DFT results

formula & symmetry & system & functional & remark & result \\
\hline
tetragonal MgNaAsO$_{4}$ & I$\bar{4}$, No. 82 & - & PBEsol & - & formation energy per atom -1.96 eV per atom \\
tetragonal In$_{3}$LiP$_{2}$Te$_{2}$ & P$\bar{4}$m2, No. 115 & - & r2SCAN & - & electron band mass 0.12 m0 \\
orthorhombic Ba$_{3}$SiO & Imma, No. 74 & - & MACE-MPA-0+D3(BJ) (machine-learned potential) & - & mean atomic volume 30.2 Å^3/atom \\
orthorhombic CoPS (cobalt phosphosulfide) & Pmn2$_{1}$, No. 31 & - & mBEEF & doubtful: it includes the strain energy of another functional's geometry & formation energy per atom -0.60 eV per atom \\
tetragonal NiPt$_{2}$Co$_{3}$Mo$_{2}$ & I$\bar{4}$m2, No. 119 & - & PBEsol & - & crystallographic density D$_{x}$ 13.54 g/cm^3; average nearest-neighbor distance ⟨d$_{NN}$⟩ 2.557 Å; lattice parameter a 3.754 Å; lattice constant c 14.22 Å; average distance from the Mo site to its 12 nearest neighbors 2.609 Å \\
α-magnesium pyrovanadate & P2$_{1}$/c, No. 14 & - & N12 & - & calculated band gap E$_{g}$ 3.05 eV \\
rhombohedral In$_{7}$Te$_{10}$ & R32, No. 155 & pressure: 1.5 GPa & GW (G0W0 from r2SCAN) & - & calculated band gap E$_{g}$ 1.89 eV \\
tetragonal CrWV$_{6}$ & P4/mmm, No. 123 & - & LDA & - & DOS near E$_{F}$ (about ±0.2 eV) 1.435 states/eV per atom \\
monoclinic Hg$_{2}$PdCs$_{2}$Cl$_{8}$ & C2/m, No. 12 & - & r2SCAN+rVV10 & doubtful & harmonic average of the effective mass of holes over crystal directions 3.228 m0 \\
SiSn & I-4 & -1.6% biaxial strain in the (001) plane & M05-2X & doubtful: the step to a band edge, which was taken from another method's bands, may not hold here & calculated band gap E$_{g}$ 2.56 eV \\
BaGe6 & Cmcm & - & PET-OMAD-S (machine-learned potential) & - & formation energy per atom -0.20 eV per atom \\
tetragonal Ag$_{4}$Au$_{3}$Si & P4/mmm, No. 123 & pressure: 9 GPa & PET-OMAD-S (machine-learned potential) & - & mean atomic volume 15.5 Å^3/atom \\
ZrTiPt2Pd4 & P4/mmm & - & SevenNet-0 (machine-learned potential) & - & formation energy per atom -0.80 eV per atom \\
orthorhombic Sn$_{2}$NiPd$_{4}$In & Amm2, No. 38 & - & r2SCAN & - & DOS near E$_{F}$ (about ±0.2 eV) 0.468 states/eV per atom \\
Fe5B2 & C2/c & - & PBEsol & - & mean atomic volume 9.2 Å^3/atom \\
orthorhombic Au$_{5}$PtMnFe & Pmm2, No. 25 & - & SevenNet-0 (machine-learned potential) & doubtful: it relaxed to a cell whose proportions differ from the given one's by over 8% & mean atomic volume 16.6 Å^3/atom \\
orthorhombic ZrPbSe$_{3}$ & Pnma, No. 62 & - & r2SCAN & - & mean atomic volume 28.0 Å^3/atom \\
tetragonal Ni$_{2}$ScSi$_{3}$ & I4/mmm, No. 139 & +2% axial strain in the [100] direction & r2SCAN & - & lattice constant c 23.30 Å; crystallographic density D$_{x}$ 4.803 g/cm^3; average nearest-neighbor distance ⟨d$_{NN}$⟩ 2.346 Å; shortest Sc–X distance (X in the first shell) 2.894 Å; distance from Sc to its farthest first-shell neighbor 3.036 Å; ⟨ε$_{⊥}$⟩ -0.409 % \\
Hf4ZrRh & P4/mmm & - & PBEsol & - & elastic stiffness c33 144.5 GPa; elastic stiffness c44 68.13 GPa; Poisson's ratio (Voigt–Reuss–Hill average) 0.319; polycrystalline P-wave velocity 3.921 km/s; isotropic aggregate V$_{S}$ 2.020 km/s; θ$_{D}$^el 248.1 K \\
Cd3HgSeS3 & Imm2 & - & MACE-MPA-0 (machine-learned potential) & - & incompressibility 47 GPa \\
MgZn3O4 & Pmc21 & +1.5% shear strain between [010] and [001] & r2SCAN & - & average nearest-neighbor distance ⟨d$_{NN}$⟩ 1.968 Å; shortest O–X distance (X in the first shell) 1.957 Å; distance from O to its farthest first-shell neighbor 1.988 Å \\
monoclinic C$_{2}$H$_{9}$N$_{4}$Te$_{4}$P & Cc, No. 9 & pressure: 2.5 GPa & PBEsol+D3 & - & harmonic average of the effective mass of holes over crystal directions 1.008 m0 \\
V5Zn2Al & I4/mmm & - & PBEsol & - & DOS near E$_{F}$ (about ±0.2 eV) 0.921 states/eV per atom \\
tetragonal CoRu$_{4}$V$_{5}$ & P4/mmm, No. 123 & (001)-plane biaxial strain: -2.25% & r2SCAN & - & mean atomic volume 13.0 Å^3/atom \\